Simulation summary

RPBE at r2SCAN's lattice run on AlAs, pair made of Te on the As site and H in an interstitial position, 0 charge state, C_3v configuration finished: bond length r(H–Al) at the defect centre (64-site cell, one-point Brillouin-zone sampling) = 1.692 Å